Crystal; Symmetry; Theory; Result
Ag2KCs3P2; Pm; DFT (r2SCAN); hole mass (harmonic mean over directions) 1.731 m_e
NiTaB; Cmcm; DFT (r2SCAN); "lattice constant a 3.267 Å; lattice constant b 13.21 Å; lattice constant c 3.052 Å; density 12.63 g/cm³; mean distance to the nearest neighbour 2.136 Å"